Calculated properties

With r²SCAN+rVV10, we obtain for the reaction O-[C3H9Si]* + Si2Cl6 → O-Si(SiCl3)Cl2* + [C3H9Si]Cl at a full inhibitor layer of (dimethylamino)trimethylsilane (bound by SiMe3(NMe2) + H* → SiC3H9* + C2H7N; 2.8 per nm²), less one molecule per cell, on non-crystalline SiO2 with 4.1 surface OH groups per square nanometer (lateral cell area: 1.45 nm²) (remark: one patch of a glass that a learned potential made; the slab has a lower form) a shorter of the two reacting Si-Cl distances at the TS of 2.11 angstrom, a max of the two reacting Si-Cl distances at the TS of 3.21 angstrom, a shorter of the two reacting Si-O distances at the TS of 1.81 angstrom and a max of the two reacting Si-O distances at the TS of 2.59 angstrom.